Calculated properties

## ordered InSb0.75As0.25 (space group P-43m, cubic)
r²SCAN+rVV10 results
formation energy per atom: -0.23 eV/atom

## Sc2Hf5N8 (space group I4/mmm, tetragonal)
GGA-PBEsol results
formation energy per atom: -1.87 eV/atom

## SrTiSiO5 (space group C2/c, monoclinic)
PBE0 results
formation energy per atom: -3.18 eV/atom

## TaNbTe6 (space group Amm2)
r²SCAN+rVV10 results
formation energy per atom: -0.38 eV/atom

## Na2S3 (space group Pnma, orthorhombic)
r²SCAN+rVV10 results
formation energy per atom: -0.83 eV/atom
expt.: Na2S3 (phase not stated): formation enthalpy -103.4 kcal/mol (298 K)

## Pd3Te4 (space group R-3m, rhombohedral)
r²SCAN+rVV10 results
formation energy per atom: -0.33 eV/atom

## MgAl7O (space group P4/nmm, tetragonal)
r2SCAN meta-GGA results
formation energy per atom: -0.55 eV/atom

## Na3MgAs (space group P-3m1)
r2SCAN meta-GGA results
formation energy per atom: -0.33 eV/atom

## KAgSe2 (space group Imma)
r²SCAN+rVV10 results
formation energy per atom: -0.48 eV/atom

## MgPd3O7 (space group R-3, rhombohedral)
r2SCAN meta-GGA results
formation energy per atom: -0.89 eV/atom

## Ag3Au2In (space group C2/m, monoclinic)
r2SCAN meta-GGA results
formation energy per atom: -0.11 eV/atom

## AgCuMgAlSe4 (space group I-4)
r²SCAN+rVV10 results
formation energy per atom: -0.71 eV/atom

## orthorhombic perovskite CdTiO3 (space group Pnma, orthorhombic)
r2SCAN meta-GGA results
formation energy per atom: -2.52 eV/atom
expt.: CdTiO3 (phase not stated): formation enthalpy -1231.8 kJ/mol (298 K)

## Li6ScGaN4 (space group I213)
r2SCAN meta-GGA results
formation energy per atom: -0.86 eV/atom

## Cs2SnBr2Cl4 (space group I4/mmm, tetragonal)
r2SCAN meta-GGA results
formation energy per atom: -1.68 eV/atom

## PF3 (space group Pnma, orthorhombic)
r²SCAN+rVV10 results
formation energy per atom: -2.51 eV/atom

## GeSi11C12 (space group Pm)
r2SCAN meta-GGA results
formation energy per atom: -0.24 eV/atom

## KCu3Re6Te3S8 (space group R3c, rhombohedral)
r2SCAN meta-GGA results
formation energy per atom: -0.54 eV/atom

## Ca3Hf5N8 (space group R-3m, rhombohedral)
r2SCAN meta-GGA results
formation energy per atom: -1.83 eV/atom

## BaBi8O (space group P-3m1, trigonal)
r2SCAN meta-GGA results
formation energy per atom: -0.52 eV/atom

## NdCrOSeS (space group C2/m)
r2SCAN meta-GGA results
formation energy per atom: -2.15 eV/atom

## Cr4C3N (space group P-6m2)
r2SCAN meta-GGA results
formation energy per atom: -0.11 eV/atom

## SnP2 (space group P-421m, tetragonal)
HSE06 hybrid DFT results
formation energy per atom: 0.04 eV/atom

## CoGe (space group P-62m, hexagonal)
r2SCAN meta-GGA results
formation energy per atom: -0.07 eV/atom

## K8TaMo7O24 (space group Pm-3m)
r2SCAN meta-GGA results
formation energy per atom: -2.31 eV/atom

## ZnC2 (space group P42/mnm)
r2SCAN meta-GGA results
formation energy per atom: 0.86 eV/atom

## BaLu2O4 (space group Pnma, orthorhombic)
r2SCAN meta-GGA results
formation energy per atom: -3.58 eV/atom

## Cs2CdGeTe4 (space group C2/c)
r²SCAN+rVV10 results
formation energy per atom: -0.74 eV/atom

## Li2ZnS2 (space group P3m1, trigonal)
r2SCAN meta-GGA results
formation energy per atom: -1.26 eV/atom

## RbBaTiNbO6 (space group P4mm, tetragonal)
r²SCAN+rVV10 results
formation energy per atom: -3.11 eV/atom

## Li2LaGaS4 (space group I-42m, tetragonal)
HSE06 hybrid DFT results
formation energy per atom: -1.59 eV/atom

## ordered ZnSe0.5S0.5 (space group P-4m2, tetragonal)
r2SCAN meta-GGA results
formation energy per atom: -0.91 eV/atom